[MACE-MPA-0 (machine-learned potential)] Ba2La4Sb3O2 (I4/mmm, No. 139): Voigt–Reuss–Hill shear modulus = 22.92 GPa, VRH-averaged elastic modulus E = 58.38 GPa, second-order elastic constant C11 = 74.58 GPa, second-order elastic constant C12 = 39.99 GPa, second-order elastic constant C13 = 21.28 GPa, second-order elastic constant C33 = 74.44 GPa
[PBEsol] ordered Hg0.25Cd0.75S (Amm2, No. 38): Voigt–Reuss–Hill shear modulus = 17.02 GPa, VRH-averaged elastic modulus E = 46.73 GPa, ν (Hill average) = 0.373, longitudinal sound velocity vl (polycrystalline) = 3.895 km s⁻¹, transverse wave speed cT in a polycrystalline solid = 1.754 km s⁻¹, Debye temperature ΘD from the average sound velocity = 201.4 K
[r2SCAN] ZnHgGe2P2As2 (P1): Voigt–Reuss–Hill shear modulus = 41.84 GPa, VRH-averaged elastic modulus E = 105.3 GPa, highest phonon frequency at q = 0 for the cell used in the calculation = 374.8 cm^-1, ν (Hill average) = 0.259, longitudinal sound velocity vl (polycrystalline) = 4.726 km s⁻¹, transverse wave speed cT in a polycrystalline solid = 2.697 km s⁻¹
[HSE06] MgBePo2 (P-4m2, No. 115): Voigt–Reuss–Hill shear modulus = 18.38 GPa, VRH-averaged elastic modulus E = 47.88 GPa, ν (Hill average) = 0.302, longitudinal sound velocity vl (polycrystalline) = 3.251 km s⁻¹, transverse wave speed cT in a polycrystalline solid = 1.730 km s⁻¹, Debye temperature ΘD from the average sound velocity = 184.2 K
[SevenNet-0 (machine-learned potential)] CoNi4 (R-3m, No. 166): Voigt–Reuss–Hill shear modulus = 71.14 GPa, VRH-averaged elastic modulus E = 190.9 GPa, second-order elastic constant C11 = 320.2 GPa, second-order elastic constant C12 = 159.4 GPa, second-order elastic constant C13 = 128.1 GPa, second-order elastic constant C33 = 335.8 GPa
[PET-OMat-S (machine-learned potential)] Nb2TaMo3W3 (Cm, No. 8): Voigt–Reuss–Hill shear modulus = 88.40 GPa, VRH-averaged elastic modulus E = 236.4 GPa, highest phonon frequency at q = 0 for the cell used in the calculation = 254.5 cm^-1, ΔE_mix vs. C2/m Nb2TaW6 and C2/m Nb2TaMo6 = -3.294 meV/atom, ν (Hill average) = 0.337, longitudinal sound velocity vl (polycrystalline) = 5.185 km s⁻¹
[rigid-ion Morse (force field)] Mg2Sn2GeO8 (C2): Voigt–Reuss–Hill shear modulus = 36.04 GPa, VRH-averaged elastic modulus E = 98.99 GPa, highest phonon frequency at q = 0 for the cell used in the calculation = 813.5 cm^-1, ΔE_mix vs. C2/m Mg2Ge3O8 and C2/m Mg2Sn3O8 = 19.16 meV/atom, ν (Hill average) = 0.373, longitudinal sound velocity vl (polycrystalline) = 5.829 km s⁻¹
[MACE-MPA-0 (machine-learned potential)] Zr8N2O (C2/m): Voigt–Reuss–Hill shear modulus = 64.19 GPa, VRH-averaged elastic modulus E = 166.5 GPa, ν (Hill average) = 0.297, longitudinal sound velocity vl (polycrystalline) = 5.788 km s⁻¹, transverse wave speed cT in a polycrystalline solid = 3.111 km s⁻¹, Debye temperature ΘD from the average sound velocity = 397.5 K
[PBEsol] ordered Al0.75Ga0.25Sb0.5As0.5 (Amm2, No. 38) (remark: doubtful: two programs disagree under PBEsol): Voigt–Reuss–Hill shear modulus = 19.55 GPa, VRH-averaged elastic modulus E = 52.54 GPa, ν (Hill average) = 0.344, HV (empirical estimate) = 2.953 GPa, longitudinal sound velocity vl (polycrystalline) = 4.448 km s⁻¹, transverse wave speed cT in a polycrystalline solid = 2.171 km s⁻¹
[PET-OMAD-S (machine-learned potential)] Sc5Ag4Zn (P4/mmm, No. 123): Voigt–Reuss–Hill shear modulus = 33.53 GPa, VRH-averaged elastic modulus E = 88.69 GPa, second-order elastic constant C11 = 106.2 GPa, second-order elastic constant C12 = 70.88 GPa, second-order elastic constant C13 = 72.26 GPa, second-order elastic constant C33 = 106.4 GPa
[PBEsol] Hg3STe2 (C2, No. 5): Voigt–Reuss–Hill shear modulus = 12.70 GPa, VRH-averaged elastic modulus E = 32.10 GPa, ν (Hill average) = 0.263
[PET-OMat-S+D3(BJ) (machine-learned potential)] ordered Sr1.5Ca0.5SCl2 (Pm, No. 6): Voigt–Reuss–Hill shear modulus = 13.74 GPa, VRH-averaged elastic modulus E = 34.72 GPa, highest phonon frequency at q = 0 for the cell used in the calculation = 249.0 cm^-1, ΔE_mix vs. R-3m Ca2SCl2 and R-3m Sr2SCl2 = 6.561 meV/atom, ν (Hill average) = 0.264
[r2SCAN] ordered Mg0.5Zn0.25Hg0.25Se (Cm, No. 8): Voigt–Reuss–Hill shear modulus = 18.40 GPa, VRH-averaged elastic modulus E = 49.45 GPa, highest phonon frequency at q = 0 for the cell used in the calculation = 300.4 cm^-1, ν (Hill average) = 0.344, longitudinal sound velocity vl (polycrystalline) = 3.928 km s⁻¹, transverse wave speed cT in a polycrystalline solid = 1.917 km s⁻¹
[PET-OMAD-S (machine-learned potential)] La4PdZn (P4/mcc): Voigt–Reuss–Hill shear modulus = 10.29 GPa, VRH-averaged elastic modulus E = 28.43 GPa, second-order elastic constant C11 = 62.18 GPa, second-order elastic constant C12 = 41.70 GPa, second-order elastic constant C13 = 31.98 GPa, second-order elastic constant C33 = 41.78 GPa
[PBEsol] Ga6SbAs5 (P31m): Voigt–Reuss–Hill shear modulus = 38.61 GPa, VRH-averaged elastic modulus E = 97.16 GPa, second-order elastic constant C11 = 124.0 GPa, second-order elastic constant C12 = 44.68 GPa, second-order elastic constant C13 = 30.07 GPa, second-order elastic constant C33 = 145.3 GPa
[PBEsol] CsRb2Ag3P2 (R-3m, No. 166): Voigt–Reuss–Hill shear modulus = 11.78 GPa, VRH-averaged elastic modulus E = 30.68 GPa, second-order elastic constant C11 = 41.02 GPa, second-order elastic constant C12 = 13.30 GPa, second-order elastic constant C13 = 19.65 GPa, second-order elastic constant C33 = 47.99 GPa
[r2SCAN] Cs2BaCdAs2 (P-4m2, No. 115): Voigt–Reuss–Hill shear modulus = 6.75 GPa, VRH-averaged elastic modulus E = 18.31 GPa, second-order elastic constant C11 = 33.89 GPa, second-order elastic constant C12 = 20.56 GPa, second-order elastic constant C13 = 12.83 GPa, second-order elastic constant C33 = 31.56 GPa
[GFN1-xTB (tight binding)] Al3BAsP3 (Cm, No. 8): Voigt–Reuss–Hill shear modulus = 43.25 GPa, VRH-averaged elastic modulus E = 110.5 GPa, highest phonon frequency at q = 0 for the cell used in the calculation = 545.1 cm^-1, ΔE_mix vs. Cm Al3BAs4 and Cm Al3BP4 = -74.45 meV/atom, ν (Hill average) = 0.277, HV (empirical estimate) = 6.530 GPa
[PET-OMat-S (machine-learned potential)] Co8LiZn3Ge4 (I4/mmm, No. 139): Voigt–Reuss–Hill shear modulus = 65.08 GPa, VRH-averaged elastic modulus E = 170.4 GPa, highest phonon frequency at q = 0 for the cell used in the calculation = 433.7 cm^-1, ΔE_mix vs. P4/mmm Co2ZnGe and P4/mmm Co2LiGe = -26.73 meV/atom, ν (Hill average) = 0.309, longitudinal sound velocity vl (polycrystalline) = 5.282 km s⁻¹
[SevenNet-0 (machine-learned potential)] FeBiO4 (I41md, No. 109): Voigt–Reuss–Hill shear modulus = 51.09 GPa, VRH-averaged elastic modulus E = 135.3 GPa, second-order elastic constant C11 = 236.3 GPa, second-order elastic constant C12 = 13.84 GPa, second-order elastic constant C13 = 109.1 GPa, second-order elastic constant C33 = 255.3 GPa
[PBEsol] Na3TeF (Pm-3m): Voigt–Reuss–Hill shear modulus = 21.53 GPa, VRH-averaged elastic modulus E = 52.61 GPa, second-order elastic constant C11 = 61.31 GPa, second-order elastic constant C12 = 16.60 GPa, second-order elastic constant C44 = 21.00 GPa, ν (Hill average) = 0.222
[HSE06] ordered LaAl0.25Ga0.75O3 (P-1, No. 2): Voigt–Reuss–Hill shear modulus = 95.66 GPa, VRH-averaged elastic modulus E = 243.7 GPa, highest phonon frequency at q = 0 for the cell used in the calculation = 731.7 cm^-1, ΔE_mix vs. Pnma LaGaO3 and Pnma LaAlO3 = 5.141 meV/atom, ν (Hill average) = 0.274, longitudinal sound velocity vl (polycrystalline) = 6.588 km s⁻¹
[PBEsol] ordered NaCl0.8Br0.2 (C2/m, No. 12): Voigt–Reuss–Hill shear modulus = 14.49 GPa, VRH-averaged elastic modulus E = 36.37 GPa, ν (Hill average) = 0.255, longitudinal sound velocity vl (polycrystalline) = 4.237 km s⁻¹, transverse wave speed cT in a polycrystalline solid = 2.430 km s⁻¹
[r2SCAN+D3(BJ)] Ga2Te2S3 (C2/m): Voigt–Reuss–Hill shear modulus = 14.26 GPa, VRH-averaged elastic modulus E = 35.41 GPa